tetragonal Zr3GeO8 [No. 121], external pressure of 1.5 GPa | HSE06+BSE | binding energy of the lowest zero-momentum exciton: 0.560 eV | lowest bright exciton energy: 5.577 eV | refractive index n at 589 nm with electron-hole interaction: 2.231
tetragonal K2CuAuC4 [No. 123] | HSE06+BSE | binding energy of the lowest zero-momentum exciton: 0.791 eV